Calculated properties

Q: What does HSE12+SOC give for the (101) surface plane of InBi (indium bismuthide) in No. 129 (d_slab = 6.9 Å) (remark: doubtful: it includes the strain energy of another functional's geometry)?
A: The E_surf is 0.3 J/m².

Q: What does HSE give for the (101) surface plane of KGaPo₂ in No. 140 (d_slab = 8.2 Å)?
A: The E_surf is 0.2 J/m².

Q: What does r2SCAN+SOC give for the (112̄0) surface plane of Au₃Zn in No. 187 (d_slab = 8.7 Å) (remark: doubtful: it includes the strain energy of another functional's geometry)?
A: The E_surf is 0.9 J/m².

Q: What does HSE give for the (100) surface plane of PdAg₅ in No. 65 (d_slab = 4.0 Å) (remark: doubtful: it includes the strain energy of another functional's geometry)?
A: The E_surf is 1.0 J/m².

Task: estimate the PET-OMAD-S (machine-learned potential) result for the (010) surface plane of SnGe₄C in No. 8 (d_slab = 5.7 Å).
Answer: E_surf 0.9 J/m²

Task: estimate the DFT-LDA result for the (110) surface plane of BaYAg₂ in No. 123 (d_slab = 10.6 Å) (remark: doubtful: it includes the strain energy of another functional's geometry).
Answer: E_surf 0.9 J/m²

Task: estimate the GGA-PBEsol result for the (100) surface plane of AlBN₂ in No. 115 (d_slab = 12.6 Å).
Answer: E_surf 2.0 J/m²

Task: estimate the HISS result for the (110) surface plane of Hf₈Sn in No. 139 (d_slab = 13.4 Å) (remark: doubtful: it includes the strain energy of another functional's geometry).
Answer: E_surf 2.2 J/m²

Q: What does r²SCAN give for the (100) surface of TaNbC2 in P4/nmm (9.4 Å film)?
A: The E_surf is 3.3 J/m².

Q: What does GGA-PBEsol give for the (110) surface plane of Rh₄CoGa₅ in No. 123 (d_slab = 8.4 Å)?
A: The E_surf is 1.5 J/m².

Task: estimate the HSE result for the (001) surface plane of MgPd₂ in No. 62 (d_slab = 16.2 Å) (remark: doubtful: it includes the strain energy of another functional's geometry).
Answer: E_surf 1.4 J/m²

Q: What does r²SCAN give for the (100) surface of SrGeV2O8 in C2/m (4.2 Å film)?
A: The E_surf is 1.8 J/m².